Computed values

[SCAN] Ti2WS6 (P-31m) (remark: doubtful): degree of spin polarisation around EF = 52.70 %
[PET-OMat-S (machine-learned potential)] Sn4ZnCa (Immm): softest optical mode frequency at q = 0 (negative if unstable) = 26.31 cm^-1
[PBEsol] Cu2SO3 (P21/c), -0.8% biaxial strain in the (010) plane: median ħω of optical transitions = 5.308 eV, E_strain = 0.718 meV atom⁻¹, half-trace of the in-plane stress tensor (compression negative) = -0.956 GPa
[N12] orthorhombic tridymite (SiO2) (C2221) (remark: doubtful): hole effective mass mh* harmonically averaged over directions = 2.064 m_0
[mTASK] HfZnO3 (R-3) (remark: doubtful): electron band mass = 1.68 m_0
[r²SCAN] Zr2LaNaO6 (R3): atomic volume = 13.5 Å^3/atom
[BEEF-vdW] Rh4Pt3 (Imm2): calculated band gap = 0.00 eV
[PBE0-1/3] GaAg2AsSe4 (I-4): strong-absorption edge at α = 10 × 10⁴ cm⁻¹ = 2.878 eV, optical reflectance for 589 nm light = 25.86 %, refractive index n (λ = 589 nm) = 3.069, extinction coefficient κ (λ = 589 nm) = 0.000, refractive index n (λ = 193 nm) = 2.248, extinction coefficient κ (λ = 193 nm) = 1.557
[HSE03] GaAlAs2 (P-4m2), +1.8% shear strain between [100] and [001]: calculated direct gap Eg,dir = 1.753 eV
[rev-vdW-DF2] Ti2Hf3Se9Te (P3m1), -4.5% uniaxial strain along [11-20] (remark: doubtful: the average over energy may be far from the value at the Fermi level itself, and can even change the other way): electronic DOS in a window of about ±0.4 eV centered on the Fermi energy = 0.286 states/eV per atom
[r²SCAN] Sn3In2Pd3 (R-3m): ρ = 9.137 g/cm3, avg. NN distance rNN = 2.875 Å, a-axis length = 6.668 Å, c = 12.81 Å, mean Pd-site bond distance (CN = 12) = 3.105 Å
[HSE06] Cd2RbCsSbAs (P4mm): ρ = 5.266 g/cm3, avg. NN distance rNN = 3.146 Å
[LDA] SrBa3Si2O8 (Amm2) (remark: doubtful: it includes the strain energy of another functional's geometry): formation energy per atom = -3.33 eV/atom
[PBEsol] CuSn4 (P3121): incompressibility = 60 GPa
[r²SCAN] InB2 (P6/mmm): formation energy per atom = 0.53 eV/atom
[rVV10] Y2Bi2Te3S3 (Pm): electron band mass = 0.37 m_0
[MACE-MPA-0 (machine-learned potential)] Mo2As2P (Amm2): atomic volume = 16.5 Å^3/atom
[r²SCAN] GeSn11 (P31m), +3% shear strain between [0001] and [1-100]: electronic DOS in a window of about ±0.4 eV centered on the Fermi energy = 0.060 states/eV per atom, E_strain = 2.049 meV atom⁻¹, shear stress σs = 0.638 GPa
[v2-sregTM] AuMnZr6 (Fmmm): electronic DOS in a window of about ±0.4 eV centered on the Fermi energy = 1.070 states/eV per atom
[HSE06+D3(BJ)] C4Br4S3 (P-1): calculated band gap = 2.50 eV
[PET-MAD-S 1.6 (machine-learned potential)] Pt4Rh3 (Immm), -2.4% uniaxial strain along [001]: atomic volume = 14.5 Å^3/atom
[PBEsol] Ga4FeMn3Co8 (Pm-3m): c44 = 158.2 GPa, maximum local spin moment = 2.687 μ_B, Poisson's ratio (Hill) = 0.311, longitudinal sound velocity vl (polycrystalline) = 6.192 km s⁻¹, transverse elastic wave velocity in the polycrystal = 3.241 km s⁻¹, Debye temperature from elastic constants = 482.8 K
[optB88-vdW] ordered Sn0.25Ge0.75 (R3m), at 1 GPa: electronic DOS in a window of about ±0.2 eV centered on the Fermi energy = 0.051 states/eV per atom
[r²SCAN] Pb3SSe2 (P-3m1), +1.5% biaxial strain in the (0001) plane: atomic volume = 28.9 Å^3/atom